DFT results

formula; symmetry; case; functional; remark; result
HfRh6Si4; P-6m2; -; r²SCAN; -; "lattice parameter along the a axis 6.937 Å; lattice constant c 3.695 Å"
MoBiO4; Pnc2; -; r²SCAN; -; "lattice parameter along the a axis 5.193 Å; b 5.450 Å; lattice constant c 5.583 Å"
alpha-AgAlO2; -; antimony-for-aluminum substitution (SbAl), 1 in 16; r²SCAN; -; "lattice parameter along the a axis 2.892 Å; lattice constant c 18.78 Å; average distance from the dopant site to its 6 nearest neighbors 1.995 Å; atomic volume change ΔΩ/Ω0 2.985 %"
MnSbTe; P3m1; -; rVV10; -; "lattice parameter along the a axis 3.866 Å; lattice constant c 5.906 Å; calculated density 6.610 g/cm3; mean distance to the closest neighbouring atom 2.693 Å; mean interlayer distance 5.906 Å"
TaS2; R-3m; magnesium-for-tantalum substitution (MgTa), 1 in 8; r2SCAN+rVV10; -; "lattice parameter along the a axis 3.415 Å; lattice constant c 35.68 Å; average distance from the dopant site to its 6 nearest neighbors 2.496 Å; atomic volume change ΔΩ/Ω0 1.534 %"
Cd3Zn5S5Se3; Cm; -; r²SCAN; -; "lattice parameter along the a axis 27.17 Å; b 3.975 Å; lattice constant c 6.970 Å"
HgGaAlS3Se; P1; -; r²SCAN; -; "lattice parameter along the a axis 5.621 Å; b 5.681 Å; lattice constant c 6.479 Å"
Ti6AuGa5; Immm; -; r²SCAN; -; "lattice parameter along the a axis 3.968 Å; b 7.936 Å; lattice constant c 11.92 Å; calculated density 7.370 g/cm3; mean distance to the closest neighbouring atom 2.759 Å; closest atom–atom distance 2.740 Å"
Cu3Nb2O8; P-1; nitrogen-for-oxygen substitution (NO) (site 4 of 4), 1 in 16; r²SCAN; not the ground state; "lattice parameter along the a axis 5.178 Å; b 5.458 Å; lattice constant c 6.071 Å; average distance from the dopant site to its 3 nearest neighbors 1.994 Å; atomic volume change ΔΩ/Ω0 -0.231 %"
HfSnO4; Pmn21; lanthanum-for-hafnium substitution (LaHf), 1 in 4; r²SCAN; -; "lattice parameter along the a axis 3.289 Å; b 9.806 Å; lattice constant c 4.829 Å; average distance from the dopant site to its 6 nearest neighbors 2.342 Å; atomic volume change ΔΩ/Ω0 5.683 %"
Pb2Sn8Se5Te5; P1; arsenic-for-tellurium substitution (AsTe) (site 2 of 5), 1 in 10; PBEsol; -; "lattice parameter along the a axis 4.349 Å; b 8.608 Å; lattice constant c 15.58 Å; average distance from the dopant site to its 6 nearest neighbors 2.913 Å; atomic volume change ΔΩ/Ω0 -1.581 %"
Zr3Ag5; -; film, in (110) orientation,, about 7 Å thick; PBEsol; -; "lattice parameter along the a axis 4.705 Å; b 13.54 Å; mean distance to the closest neighbouring atom 2.837 Å; separation of the outermost nuclei along the surface normal 4.711 Å"
Mg2CdHgSe4; P1; aluminum-for-mercury substitution (AlHg), 1 in 4; r²SCAN; -; "lattice parameter along the a axis 4.314 Å; b 7.342 Å; lattice constant c 7.404 Å; average distance from the dopant site to its 4 nearest neighbors 2.421 Å; atomic volume change ΔΩ/Ω0 -0.404 %"
LaPdSi; P63/mmc; -; r²SCAN; -; "lattice parameter along the a axis 4.239 Å; lattice constant c 8.699 Å"
CoNi5Zn6; Cmmm; -; r²SCAN; -; "lattice parameter along the a axis 3.988 Å; b 11.97 Å; lattice constant c 5.812 Å; calculated density 8.916 g/cm3; mean distance to the closest neighbouring atom 2.463 Å; closest atom–atom distance 2.459 Å"
Y2NCl3; Pbcn; oxygen-for-chlorine substitution (OCl) (3-fold site), 1 in 12; HSE06; -; "lattice parameter along the a axis 12.53 Å; b 6.650 Å; lattice constant c 6.161 Å; average distance from the dopant site to its 3 nearest neighbors 2.186 Å; atomic volume change ΔΩ/Ω0 -2.669 %"
HgGeF6; R-3; indium-for-mercury substitution (InHg), 1 in 4; r²SCAN; -; "lattice parameter along the a axis 5.125 Å; lattice constant c 14.28 Å; average distance from the dopant site to its 6 nearest neighbors 2.110 Å"
Ru7Co3; P-6m2; -; PBEsol; -; "lattice parameter along the a axis 2.654 Å; lattice constant c 20.55 Å"
Fe3CoPtNi3; P4mm; -; PBEsol; -; "lattice parameter along the a axis 3.543 Å; lattice constant c 7.255 Å"
Sc2ZrAl5; I4/mmm; -; r²SCAN; -; "lattice parameter along the a axis 4.104 Å; lattice constant c 17.19 Å"
GdIrIn; P31m; cobalt-for-iridium substitution (CoIr) (next to 6 Gd and 3 In), 1 in 9; PBEsol; -; "lattice parameter along the a axis 7.412 Å; lattice constant c 3.945 Å; average distance from the dopant site to its 9 nearest neighbors 2.909 Å; atomic volume change ΔΩ/Ω0 -0.573 %"
LaNbSi3; P63/mmc; -; r²SCAN; -; "lattice parameter along the a axis 6.220 Å; lattice constant c 5.838 Å"
ZrIrRhIn; I-4m2; -; r²SCAN; -; "lattice parameter along the a axis 4.350 Å; lattice constant c 7.180 Å"
laitakarite (Bi4Se3); -; iron-for-bismuth substitution (FeBi) (3-fold site), 6.25% Fe; r2SCAN+rVV10; -; "lattice parameter along the a axis 4.219 Å; lattice constant c 40.50 Å; average distance from the dopant site to its 3 nearest neighbors 2.872 Å; atomic volume change ΔΩ/Ω0 -2.801 %"